Q: What does transition-state theory on optB88-vdW//r2SCAN+rVV10 give for tricarbonyl(trimethylenemethane)ruthenium adsorbed on a full inhibitor layer of 1,2,4-triazole (bound by triazole → C2H2N3* + ½ H2; 5.4 per nm²), less one molecule per cell, on bare Cu(111) (1.48 nm² cell) (remark: not checked against measurements; the inhibitors move aside, over an unknown barrier; with estimated vibrations)?
A: The Arrhenius activation energy of molecular desorption at 250 °C is 0.60 eV, the log10 k_des (k_des in s⁻¹) for desorption of the intact molecule at 150 °C is 10.4, the log10 k_des (k_des in s⁻¹) for desorption of the intact molecule at 250 °C is 11.8 and the log10 k_des (k_des in s⁻¹) for desorption of the intact molecule at 350 °C is 12.7.

Q: What does transition-state theory on r2SCAN+rVV10 give for H2O adsorbed on a full inhibitor layer of HCOOH (bound by HCOOH + OH* → CHO2* + H2O; 6.7 per nm²) on amorphous HfO2 surface with an OH density of 6.7 nm⁻² (A = 1.19 nm² per cell) (remark: this method missed its lab check on layers' densities and losses; one patch of a glass that a learned potential made)?
A: The Arrhenius activation energy of molecular desorption at 250 °C is 0.67 eV, the log10 of the frequency factor for molecular desorption in s⁻¹ at 250 °C is 16.6, the log10 k_des (k_des in s⁻¹) for desorption of the intact molecule at 150 °C is 8.5, the log10 k_des (k_des in s⁻¹) for desorption of the intact molecule at 250 °C is 10.1, the log10 k_des (k_des in s⁻¹) for desorption of the intact molecule at 350 °C is 11.1 and the log10 k_des (k_des in s⁻¹) for desorption of the intact molecule at 450 °C is 11.8.

Task: estimate the transition-state theory on rev-vdW-DF2//r2SCAN+rVV10 result for MoO2Cl2 adsorbed on a full inhibitor layer of aniline (bound by aniline → C6H6N* + ½ H2; 3.9 per nm²), less one molecule per cell, on clean c-TaN(100), distorted (A = 1.54 nm² per cell) (remark: not checked against measurements; its electronic state is in doubt; the ideal slab's distortion is peculiar to this cell; with estimated vibrations).
Answer: Arrhenius activation energy of molecular desorption at 400 °C 5.06 eV, log10 k_des (k_des in s⁻¹) for desorption of the intact molecule at 250 °C -29.0, log10 k_des (k_des in s⁻¹) for desorption of the intact molecule at 400 °C -18.1 and log10 k_des (k_des in s⁻¹) for desorption of the intact molecule at 550 °C -11.2

Task: estimate the transition-state theory on r2SCAN+rVV10 result for H2O adsorbed on a full inhibitor layer of (dimethylamino)dimethyl(octyl)silane (bound by SiMe2(nOct)(NMe2) + H* → SiC10H23* + C2H7N; 2.8 per nm²) on amorphous SiO2 with 4.1 OH per nm² (1.45 nm² cell) (remark: this method missed its lab check on layers' densities and losses; one patch of a glass that a learned potential made; the reference surface relaxed to a lower form; the slab has a lower form).
Answer: Arrhenius activation energy of molecular desorption at 250 °C 0.29 eV, log10 of the frequency factor for molecular desorption in s⁻¹ at 250 °C 14.9, log10 k_des (k_des in s⁻¹) for desorption of the intact molecule at 150 °C 11.4, log10 k_des (k_des in s⁻¹) for desorption of the intact molecule at 250 °C 12.1, log10 k_des (k_des in s⁻¹) for desorption of the intact molecule at 350 °C 12.5 and log10 k_des (k_des in s⁻¹) for desorption of the intact molecule at 450 °C 12.8

Task: estimate the transition-state theory on r2SCAN+rVV10 result for dicarbonyl(methylcyclopentadienyl)(nitrosyl)molybdenum adsorbed on a full inhibitor layer of aniline (bound by aniline → C6H6N* + ½ H2; 4.5 per nm²), less one molecule per cell, on pristine TiN(100) (A = 1.78 nm² per cell) (remark: not checked against measurements; its electronic state is in doubt; with estimated vibrations).
Answer: Arrhenius activation energy of molecular desorption at 250 °C 0.62 eV, log10 of the frequency factor for molecular desorption in s⁻¹ at 250 °C 17.9, log10 k_des (k_des in s⁻¹) for desorption of the intact molecule at 150 °C 10.4, log10 k_des (k_des in s⁻¹) for desorption of the intact molecule at 250 °C 11.9 and log10 k_des (k_des in s⁻¹) for desorption of the intact molecule at 350 °C 12.8

Task: estimate the transition-state theory on r2SCAN+rVV10 result for TiI4 adsorbed on a full inhibitor layer of butanethiol (bound by BuSH → C4H9S* + ½ H2; 5.7 per nm²) on clean (0001) facet of Ru (A = 1.57 nm² per cell) (remark: not checked against measurements; with estimated vibrations).
Answer: Arrhenius activation energy of molecular desorption at 400 °C 0.69 eV, log10 of the frequency factor for molecular desorption in s⁻¹ at 400 °C 17.4, log10 k_des (k_des in s⁻¹) for desorption of the intact molecule at 250 °C 10.7, log10 k_des (k_des in s⁻¹) for desorption of the intact molecule at 400 °C 12.2 and log10 k_des (k_des in s⁻¹) for desorption of the intact molecule at 550 °C 13.1

Q: What does transition-state theory on optB88-vdW//r2SCAN+rVV10 give for MoCl5 adsorbed on a full inhibitor layer of ethanol (bound by EtOH → C2H5O* + H*; 5.1 per nm²), less one molecule per cell, on bare C54 TiSi2(001) surface (A = 1.57 nm² per cell) (remark: not checked against measurements; the slab has a lower form; with estimated vibrations)?
A: The Arrhenius activation energy of molecular desorption at 400 °C is 2.33 eV, the log10 k_des (k_des in s⁻¹) for desorption of the intact molecule at 250 °C is -3.1, the log10 k_des (k_des in s⁻¹) for desorption of the intact molecule at 400 °C is 1.9 and the log10 k_des (k_des in s⁻¹) for desorption of the intact molecule at 550 °C is 5.1.

Q: What does transition-state theory on HSE06-D3(BJ)//r2SCAN+rVV10 give for diethylzinc adsorbed on a full inhibitor layer of (dimethylamino)trimethylsilane (bound by SiMe3(NMe2) + H* → SiC3H9* + C2H7N; 2.7 per nm²), less one molecule per cell, on amorphous Al2O3 surface with an OH density of 7.2 nm⁻² (A = 1.11 nm² per cell) (remark: not checked against measurements; one patch of a glass that a learned potential made; the slab has a lower form; with estimated vibrations)?
A: The Arrhenius activation energy of molecular desorption at 250 °C is 1.25 eV, the log10 k_des (k_des in s⁻¹) for desorption of the intact molecule at 150 °C is 3.8, the log10 k_des (k_des in s⁻¹) for desorption of the intact molecule at 250 °C is 6.7 and the log10 k_des (k_des in s⁻¹) for desorption of the intact molecule at 350 °C is 8.6.

Task: estimate the transition-state theory on optB88-vdW//r2SCAN+rVV10 result for tetrakis(dimethylamido)hafnium adsorbed on bare TiC(100) (1.21 nm² cell) (remark: not checked against measurements).
Answer: Arrhenius activation energy of molecular desorption at 250 °C 2.42 eV, log10 k_des (k_des in s⁻¹) for desorption of the intact molecule at 150 °C -5.1, log10 k_des (k_des in s⁻¹) for desorption of the intact molecule at 250 °C 0.4, log10 k_des (k_des in s⁻¹) for desorption of the intact molecule at 350 °C 4.2 and log10 k_des (k_des in s⁻¹) for desorption of the intact molecule at 450 °C 6.8

Task: estimate the transition-state theory on rev-vdW-DF2//r2SCAN+rVV10 result for MoF6 adsorbed on a full inhibitor layer of (dimethylamino)trimethylsilane (bound by SiMe3(NMe2) → SiC5H14N* + ½ H2; 2.0 per nm²), less one molecule per cell, on clean (110) facet of Mo (A = 1.54 nm² per cell) (remark: not checked against measurements; with estimated vibrations).
Answer: Arrhenius activation energy of molecular desorption at 400 °C 3.05 eV, log10 k_des (k_des in s⁻¹) for desorption of the intact molecule at 250 °C -13.2, log10 k_des (k_des in s⁻¹) for desorption of the intact molecule at 400 °C -6.6 and log10 k_des (k_des in s⁻¹) for desorption of the intact molecule at 550 °C -2.5

Q: What does transition-state theory on rev-vdW-DF2//r2SCAN+rVV10 give for MoCl5 adsorbed on a full inhibitor layer of aniline (bound by aniline + OH* → C6H6N* + H2O; 4.9 per nm²) on OH-terminated wurtzite ZnO(0001) with a bridging hydroxyl density of 5.6 nm⁻² (A = 1.44 nm² per cell) (remark: not checked against measurements; the adsorbed precursor is ionized, so this holds only at about one per cell; the polar slab has an unscreened field; with estimated vibrations)?
A: The Arrhenius activation energy of molecular desorption at 400 °C is 0.65 eV, the log10 k_des (k_des in s⁻¹) for desorption of the intact molecule at 250 °C is 10.3, the log10 k_des (k_des in s⁻¹) for desorption of the intact molecule at 400 °C is 11.7 and the log10 k_des (k_des in s⁻¹) for desorption of the intact molecule at 550 °C is 12.6.

Task: estimate the transition-state theory on HSE06-D3(BJ)//r2SCAN+rVV10 result for H2 adsorbed on amorphous TiO2 with 4.1 OH per nm², carrying the product of O-H* + MoO2Br2 → O-MoO2Br* + HBr (1.46 nm² cell) (remark: not checked against measurements; one patch of a glass that a learned potential made; the precursor's own reaction is doubtful).
Answer: Arrhenius activation energy of molecular desorption at 250 °C 0.03 eV, log10 k_des (k_des in s⁻¹) for desorption of the intact molecule at 150 °C 12.1, log10 k_des (k_des in s⁻¹) for desorption of the intact molecule at 250 °C 12.2, log10 k_des (k_des in s⁻¹) for desorption of the intact molecule at 350 °C 12.3 and log10 k_des (k_des in s⁻¹) for desorption of the intact molecule at 450 °C 12.3

Q: What does transition-state theory on optB88-vdW//r2SCAN+rVV10 give for HfCl4 adsorbed on a full inhibitor layer of butylsilane (bound by SiH3(nBu) → SiC4H11* + ½ H2; 4.7 per nm²), less one molecule per cell, on clean (110) facet of W (A = 1.48 nm² per cell) (remark: not checked against measurements; the reference layer relaxed to a lower form; with estimated vibrations)?
A: The Arrhenius activation energy of molecular desorption at 250 °C is 0.74 eV, the log10 k_des (k_des in s⁻¹) for desorption of the intact molecule at 150 °C is 7.6, the log10 k_des (k_des in s⁻¹) for desorption of the intact molecule at 250 °C is 9.3 and the log10 k_des (k_des in s⁻¹) for desorption of the intact molecule at 350 °C is 10.5.

Q: What does transition-state theory on r2SCAN+rVV10 give for bis(N,N'-diisopropylacetamidinato)manganese adsorbed on amorphous Si3N4 with surface densities of 4.3 NH2 and 4.3 NH per nm² (A = 2.33 nm² per cell) (remark: not checked against measurements; one patch of a glass that a learned potential made; the adsorbed molecule has a nearly broken bond; the slab has a lower form)?
A: The Arrhenius activation energy of molecular desorption at 250 °C is 1.23 eV, the log10 of the frequency factor for molecular desorption in s⁻¹ at 250 °C is 21.6, the log10 k_des (k_des in s⁻¹) for desorption of the intact molecule at 150 °C is 7.0, the log10 k_des (k_des in s⁻¹) for desorption of the intact molecule at 250 °C is 9.8, the log10 k_des (k_des in s⁻¹) for desorption of the intact molecule at 350 °C is 11.7 and the log10 k_des (k_des in s⁻¹) for desorption of the intact molecule at 450 °C is 13.0.

Q: What does transition-state theory on HSE06-D3(BJ)//r2SCAN+rVV10 give for MoCl5 adsorbed on a full inhibitor layer of trimethoxy(propyl)silane (bound by Si(nPr)(OMe)3 + H* → SiC5H13O2* + CH4O; 2.3 per nm²), less one molecule per cell, on hydroxylated monoclinic ZrO2(-111) with 4.5 bridging OH nm⁻² (A = 1.33 nm² per cell) (remark: not checked against measurements; with estimated vibrations)?
A: The Arrhenius activation energy of molecular desorption at 400 °C is 1.76 eV, the log10 k_des (k_des in s⁻¹) for desorption of the intact molecule at 250 °C is 0.7, the log10 k_des (k_des in s⁻¹) for desorption of the intact molecule at 400 °C is 4.6 and the log10 k_des (k_des in s⁻¹) for desorption of the intact molecule at 550 °C is 7.0.

Q: What does transition-state theory on HSE06-D3(BJ)//r2SCAN+rVV10 give for HfCl4 adsorbed on a full inhibitor layer of (dimethylamino)trimethylsilane (bound by SiMe3(NMe2) + H* → SiC3H9* + C2H7N; 2.8 per nm²), less one molecule per cell, on model of the native oxide film on cobalt, wurtzite CoO(0001) with bridging OH at a surface density of 5.7 nm⁻² (A = 1.40 nm² per cell) (remark: not checked against measurements; with estimated vibrations)?
A: The Arrhenius activation energy of molecular desorption at 250 °C is 3.54 eV, the log10 k_des (k_des in s⁻¹) for desorption of the intact molecule at 150 °C is -24.2, the log10 k_des (k_des in s⁻¹) for desorption of the intact molecule at 250 °C is -16.2 and the log10 k_des (k_des in s⁻¹) for desorption of the intact molecule at 350 °C is -10.7.

Task: estimate the transition-state theory on ωB97M-V//r2SCAN+rVV10 result for H2 adsorbed on amorphous Ta2O5 with 4.7 OH per nm² after RuCp2 chemisorption by O-H* + RuCp2 → O-Ru(C5H5)* + CpH (A = 1.27 nm² per cell) (remark: not checked against measurements; a bond of the adsorbed molecule is much longer than in the gas; one patch of a glass that a learned potential made; the reference surface relaxed to a lower form; the slab has a lower form).
Answer: Arrhenius activation energy of molecular desorption at 250 °C 0.47 eV, log10 k_des (k_des in s⁻¹) for desorption of the intact molecule at 150 °C 9.9, log10 k_des (k_des in s⁻¹) for desorption of the intact molecule at 250 °C 11.0, log10 k_des (k_des in s⁻¹) for desorption of the intact molecule at 350 °C 11.7 and log10 k_des (k_des in s⁻¹) for desorption of the intact molecule at 450 °C 12.2